MgO (space group Fm-3m), substitutional Au impurity at the Mg site, charge +1, spin 1, about Oh symmetry, nucleus: Mg with 6 O at 2.07 to 2.14 Å, 3.02 Å from the atom with the most spin, mean of 12 alike by HSE06 → quadrupole coupling eQVzz/h of ²⁵Mg 1.72 MHz, field-gradient asymmetry η 0.85, net spin on the atom (in its Voronoi cell) -0.003 electrons, net p spin on the atom (in its PAW sphere) -0.001 electrons
monoclinic ZrO2 (space group P2_1/c), pair made of a substitutional Mg impurity at the Zr site and a substitutional F impurity at the O site, charge 0, spin 1/2, on the O site with 3 Zr at a mean 2.09 Å, about C1 symmetry, nucleus: Mg with 1 F at 2.06 Å and 6 O at 2.14 to 2.45 Å, part of the defect, 2.18 Å from the atom with the most spin by r2SCAN on HSE06 geometries (remark: this charge is never the stable one) → quadrupole coupling eQVzz/h of ²⁵Mg -4.20 MHz, net spin on the atom (in its Voronoi cell) -0.003 electrons
4H-SiC, pair made of a substitutional O impurity at the C site and a substitutional Mg impurity at the Si site, 4H polytype, charge -1, spin 1/2, on the hexagonal site of C and the quasi-cubic site of Si, about Cs symmetry, nucleus: Mg with 1 O at 2.05 Å and 3 C at 2.07 to 2.10 Å, part of the defect, 3.42 Å from the atom with the most spin by DD-PBE0 on HSE06 geometries → quadrupole coupling eQVzz/h of ²⁵Mg 13.5 MHz, net spin on the atom (in its Voronoi cell) 0.003 electrons